First-principles data

Q: What does DFT-PBEsol give for the (010) surface of PdAuIn4Sb4 (space group C222) (11.8 Å film)?
A: The average distance from each atom to its closest neighbor is 2.801 Å, the distance between the top and bottom atomic planes of the slab is 9.154 Å and the min. internuclear distance is 2.740 Å.

Task: estimate the GLLB-SC result for a rhombohedral Al2AsSb(11-20) slab (space group R3m) (film thickness 6.3 Å).
Answer: calculated VBM–CBM gap 0.63 eV

Q: What does r2SCAN+D3(BJ) give for monoclinic Hf6Al2CN (space group C2/m)?
A: The electronic density of states near the Fermi level (within about 0.4 eV) is 0.485 states/eV per atom.

Task: estimate the DFT-PBEsol result for the V_Se^0 defect in trigonal Hf2S3Se (space group P3m1) (calculated in a cell of 24 atoms).
Answer: highest spin magnetic moment among all atomic sites 0.001 μB

Task: estimate the DFT-PBE result for the Mn_Ni defect in fcc Ni (1 out of 27).
Answer: unit cell dimension a 3.527 Å, average distance from the dopant site to its 12 nearest neighbors 2.495 Å and relative change in mean atomic volume 0.637 %

Task: estimate the RPBE result for monoclinic Zr2TiPdSi4 (space group Pm) (remark: doubtful: it includes the strain energy of another functional's geometry).
Answer: formation energy from the elements -0.60 eV atom⁻¹

Task: estimate the HSEsol result for normal spinel Mg2TiO4 (space group Fd-3m).
Answer: calculated max. energy gap near E_F 6.162 eV and calculated energy gap between occupied and unoccupied states 6.162 eV

Q: What does WC give for the Ge_Al defect (next to 6 Al and 6 Ti) in tetragonal Ti2RuAl3 (space group I-4m2) (x_Ge = 16.7%)?
A: The electronic density of states near the Fermi level (within about 0.4 eV) is 0.560 states/eV per atom.